Computed values

We ran rev-vdW-DF2 on an ordered monolayer of the amine C8H19N (R-NH2 → RNH2*, R = octyl) on bare Cu(100) (5.26 molecules per nm², 2 per cell) (remark: this kind of calculation missed its lab check; such changes were mostly too negative) and found that its WF shift vs. uncoated substrate is -2.85 eV.